Calculated properties

r2SCAN meta-GGA run on NaNiMn₂O₆ (space group Cmcm) finished: maximum local magnetic moment = 2.47 μ_B, saturation magnetic polarisation Js = 0.00 T
r2SCAN+U run on CoMnVO4 (space group Cm) finished: maximum local magnetic moment = 3.52 μ_B, saturation magnetic polarisation Js = 0.93 T, Fermi-level spin polarization magnitude = 100 %, energetic preference for ferromagnetism over the lowest-lying alternative ordering = -25 meV per magnetic atom
r2SCAN meta-GGA run on Mn₃Fe₅As₄ (space group P4mm) finished: maximum local magnetic moment = 3.86 μ_B, saturation magnetic polarisation Js = 0.66 T, Fermi-level spin polarization magnitude = 27 %, energetic preference for ferromagnetism over the lowest-lying alternative ordering = -95 meV per magnetic atom
r2SCAN+U+rVV10 run on delafossite AgFeO2 (space group R-3m) finished: maximum local magnetic moment = 3.99 μ_B, saturation magnetic polarisation Js = 0.00 T